[rev-vdW-DF2] BI₃ on unpassivated, bare Cu(111), coverage 1.14 per nm², intact (remark: at best metastable, as a reacted form is lower in r2SCAN+rVV10): shortest bond from adsorbate B to surface Cu = 2.19 Å